Computed values

harmonic transition-state theory on r²SCAN+rVV10//rev-vdW-DF2 run on reaction Mo(CH2CHCH2)Cp(CO)2* → Mo(cyclo[CCHCHCHCH])(CH2CHCH2)(CO)2* + H* on Mo(321) precovered with 6.6 CO per nm², slab cell with a surface area of 1.67 nm² (remark: the same calculation in rev-vdW-DF2 missed its lab check on clean surfaces' barriers; an adsorbate's ring lies on the surface, and has nearly left its metal; the barrier may be far too high, as the path may not begin at the reactant's lowest pose; the barrier may be too low, as DFT didn't follow the whole path; may be too fast, as any rise to the separated fragments isn't counted) finished: log10 k_fwd (s⁻¹) at 200 °C = -1.8, log10 k_fwd (s⁻¹) at 300 °C = 1.0, log10 k_fwd (s⁻¹) at 400 °C = 3.0
harmonic transition-state theory on optB88-vdW//rev-vdW-DF2 run on CH₃CH(CH₃)OH* → CH₃CH(CH₃)O* + H* step on the (111) facet of Ir precovered with 1.9 hfac per nm², 1.61 nm² cell, hfac: hexafluoroacetylacetonate (remark: the same calculation in rev-vdW-DF2 missed its lab check on clean surfaces' barriers; may be too fast, as any rise to the separated fragments isn't counted) finished: log10 k_fwd (s⁻¹) at 200 °C = 6.0, log10 k_fwd (s⁻¹) at 300 °C = 7.3, log10 k_fwd (s⁻¹) at 400 °C = 8.2
harmonic transition-state theory on optB88-vdW//rev-vdW-DF2 run on splitting of adsorbed Al(acac)(CH₃) into Al(acac)* and CH₃* on the (111) surface of platinum, acac: acetylacetonate (remark: the same calculation in rev-vdW-DF2 missed its lab check on barriers) finished: log10 k_fwd (s⁻¹) at 200 °C = 11.8, log10 k_fwd (s⁻¹) at 300 °C = 12.0, log10 k_fwd (s⁻¹) at 400 °C = 12.1, log10 of the reverse rate constant in s⁻¹ at 300 °C, per site at unit coverages = 8.1
harmonic transition-state theory on RPBE//rev-vdW-DF2 run on SiHCl₃* dissociation to SiCl₃* + H* on the (111) face of Si-terminated CoSi₂ carrying 3.4 acetylacetonate per nm², 1.49 nm² cell, acac: acetylacetonate (remark: the layer rearranges into a lower form than its reference; the layer has a lower arrangement that the search missed; counts from the reactant's rearranged layer; the barrier may be too low, as DFT didn't follow the whole path; a lower path may have been missed; may be too fast, as any rise to the separated fragments isn't counted; the reactant is unbound in this method, so this means little) finished: log10 k_fwd (s⁻¹) at 200 °C = -18.2, log10 k_fwd (s⁻¹) at 300 °C = -12.9, log10 k_fwd (s⁻¹) at 400 °C = -9.1
harmonic transition-state theory on optB88-vdW//rev-vdW-DF2 run on the reaction Rh(cyclo[CCHCHCHCH])(C2H4)2* → Rh(C2H4)2* + cyclo[CCHCHCHCH]* on Rh(100) (remark: the same calculation in rev-vdW-DF2 missed its lab check on barriers; an adsorbate's ring lies on the surface, and has nearly left its metal; the saddle has no imaginary mode on a rigid slab) finished: log10 k_fwd (s⁻¹) at 200 °C = 7.3, log10 k_fwd (s⁻¹) at 300 °C = 8.3, log10 k_fwd (s⁻¹) at 400 °C = 9.0
harmonic transition-state theory on RPBE//rev-vdW-DF2 run on reaction HfCpCl3* + Si* → HfCpCl2* + SiCl* on Si-terminated HfSi(210) (axes b < c < a) (remark: no saddle, and the path may rise further) finished: log10 of the forward rate constant in site⁻¹ s⁻¹ at 200 °C and unit coverages = 3.9, log10 of the forward rate constant in site⁻¹ s⁻¹ at 300 °C and unit coverages = 5.5, log10 of the forward rate constant in site⁻¹ s⁻¹ at 400 °C and unit coverages = 6.6, log10 of the reverse rate constant in s⁻¹ at 300 °C, per site at unit coverages = 4.4
harmonic transition-state theory on rev-vdW-DF2 run on BHN(C(CH₃)(NCH₃))(CH₃)* → BN(C(CH₃)(NCH₃))(CH₃)* + H* on the Ru(101̄1) surface (remark: this method missed its lab check on barriers) finished: log10 k_fwd (s⁻¹) at 200 °C = 12.7, log10 k_fwd (s⁻¹) at 300 °C = 12.8, log10 k_fwd (s⁻¹) at 400 °C = 12.8, log10 of the reverse rate constant in s⁻¹ at 300 °C, per site at unit coverages = 7.4
harmonic transition-state theory on r²SCAN+rVV10//rev-vdW-DF2 run on reaction Ni(EtCp)2* → Ni(cyclo[C(CHCH3)CHCHCHCH])(EtCp)* + H* on Ni/Si-terminated NiSi(111) precovered with 2.6 Si per nm², slab cell with a surface area of 1.54 nm² (remark: the same calculation in rev-vdW-DF2 missed its lab check on clean surfaces' barriers; may be too fast, as any rise to the separated fragments isn't counted) finished: log10 k_fwd (s⁻¹) at 200 °C = 3.0, log10 k_fwd (s⁻¹) at 300 °C = 4.9, log10 k_fwd (s⁻¹) at 400 °C = 6.2, common logarithm of the reaction probability per molecule striking the surface from the gas at 300 °C = -0.9
harmonic transition-state theory on rev-vdW-DF2 run on adsorbed HN(CH₃)₂ → adsorbed N(CH₃)₂ + adsorbed H on θ-CuAl₂(101) with Al/Cu termination (remark: this method missed its lab check on barriers) finished: log10 k_fwd (s⁻¹) at 200 °C = 4.0, log10 k_fwd (s⁻¹) at 300 °C = 5.6, log10 k_fwd (s⁻¹) at 400 °C = 6.8, log10 of the reverse rate constant in s⁻¹ at 300 °C, per site at unit coverages = 3.1, common logarithm of the reaction probability per molecule striking the surface from the gas at 300 °C = -1.7
harmonic transition-state theory on r²SCAN+rVV10//rev-vdW-DF2 run on fragmentation of adsorbed MoO₂ into adsorbed MoO and one oxygen adatom on the Si-terminated (112) face of tetragonal MoSi₂ with silicon predeposited at an areal density of 16.9 atoms/nm², slab cell with a surface area of 1.24 nm² (remark: the same calculation in rev-vdW-DF2 missed its lab check on clean surfaces' barriers; the surface itself rearranges; the layer rearranges into a lower form than its reference; the layer has a lower arrangement that the search missed; the barrier may be far too high, as the path may not begin at the reactant's lowest pose; the saddle has no imaginary mode on a rigid slab; counts from the reactant's rearranged layer) finished: log10 k_fwd (s⁻¹) at 200 °C = 8.2, log10 k_fwd (s⁻¹) at 300 °C = 8.9, log10 k_fwd (s⁻¹) at 400 °C = 9.5, log10 of the reverse rate constant in s⁻¹ at 300 °C, per site at unit coverages = 7.6
harmonic transition-state theory on rev-vdW-DF2 run on the reaction Al(N(CH3)2)2(iPr-amd)* → Al(N(CH3)2)(iPr-amd)* + N(CH3)2* on Al-terminated NiAl(100), iPr-amd: N,N'-diisopropylacetamidinate (remark: this method missed its lab check on barriers) finished: log10 k_fwd (s⁻¹) at 200 °C = 8.8, log10 k_fwd (s⁻¹) at 300 °C = 9.9, log10 k_fwd (s⁻¹) at 400 °C = 10.6, log10 of the reverse rate constant in s⁻¹ at 300 °C, per site at unit coverages = 3.6, common logarithm of the reaction probability per molecule striking the surface from the gas at 300 °C = 0.0
harmonic transition-state theory on optB88-vdW//rev-vdW-DF2 run on SiF₃I_ads → SiF₂I_ads + F_ads on silicon-terminated Mo₅Si₃(110) (remark: the same calculation in rev-vdW-DF2 missed its lab check on barriers; the saddle is mainly another motion than the bond's breaking) finished: log10 k_fwd (s⁻¹) at 200 °C = 2.6, log10 k_fwd (s⁻¹) at 300 °C = 4.2, log10 k_fwd (s⁻¹) at 400 °C = 5.4, log10 of the reverse rate constant in s⁻¹ at 300 °C, per site at unit coverages = -0.8, common logarithm of the reaction probability per molecule striking the surface from the gas at 300 °C = -8.7
harmonic transition-state theory on rev-vdW-DF2 run on reaction Ru(C6H6)(chd)* → Ru(cyclo[CH2CHCHCHCHCH])(C6H6)* + H* on Al-terminated RuAl(100) precovered with 4.3 C2H5 per nm², 1.61 nm² cell, chd: 1,3-cyclohexadiene (remark: this method missed its lab check on clean surfaces' barriers; may be too fast, as any rise to the separated fragments isn't counted) finished: log10 k_fwd (s⁻¹) at 200 °C = 2.3, log10 k_fwd (s⁻¹) at 300 °C = 4.1, log10 k_fwd (s⁻¹) at 400 °C = 5.3, log₁₀ of the reaction probability per gas-surface collision at 300 °C, without blocking by the layer = -9.3
harmonic transition-state theory on RPBE//rev-vdW-DF2 run on reaction Ta((CH3)3CN)(HN(CH3)2)N* → Ta((CH3)3CN)N* + HN(CH3)2* on N-terminated ε-TaN(10-11) (remark: the barrier may be far too high, as the path may not begin at the reactant's lowest pose; the saddle is mainly another motion than the bond's breaking) finished: log10 k_fwd (s⁻¹) at 200 °C = 0.9, log10 k_fwd (s⁻¹) at 300 °C = 3.1, log10 k_fwd (s⁻¹) at 400 °C = 4.7, log10 of the reverse rate constant in s⁻¹ at 300 °C, per site at unit coverages = 2.8
harmonic transition-state theory on rev-vdW-DF2 run on Hf(CH₃)₂* + H* → Hf(CH₃)* + CH₄* step on the (100) surface of HfN with mixed Hf/N termination (remark: this method missed its lab check on barriers; only an estimate, as no saddle converged) finished: log10 of the forward rate constant in site⁻¹ s⁻¹ at 200 °C and unit coverages = -0.3, log10 of the forward rate constant in site⁻¹ s⁻¹ at 300 °C and unit coverages = 2.4, log10 of the forward rate constant in site⁻¹ s⁻¹ at 400 °C and unit coverages = 4.2, log10 of the reverse rate constant in s⁻¹ at 300 °C, per site at unit coverages = 11.9
harmonic transition-state theory on r²SCAN+rVV10//rev-vdW-DF2 run on the reaction SiOCH(CH3)2* → CH3CH(CH3)O* + Si* on Si/Ti-terminated Ti5Si3(0001) (remark: the same calculation in rev-vdW-DF2 missed its lab check on barriers; run without spin, with rev-vdW-DF2's change with spin added; the program warned about an electronic state) finished: log10 k_fwd (s⁻¹) at 200 °C = 8.5, log10 k_fwd (s⁻¹) at 300 °C = 9.3, log10 k_fwd (s⁻¹) at 400 °C = 9.8, log10 of the reverse rate constant in s⁻¹ at 300 °C, per site at unit coverages = -2.9
harmonic transition-state theory on rev-vdW-DF2 run on reaction Pt(CH3)3(Cp)* → Pt(CH2)(CH3)2(Cp)* + H* on Si-terminated PtSi(011) (axes b < a < c) precovered with 3.8 CH3 per nm², slab cell with a surface area of 1.58 nm² (remark: this method missed its lab check on clean surfaces' barriers; may be too fast, as any rise to the separated fragments isn't counted) finished: log10 k_fwd (s⁻¹) at 200 °C = -6.8, log10 k_fwd (s⁻¹) at 300 °C = -3.1, log10 k_fwd (s⁻¹) at 400 °C = -0.5, log₁₀ of the reaction probability per gas-surface collision at 300 °C, without blocking by the layer = -9.5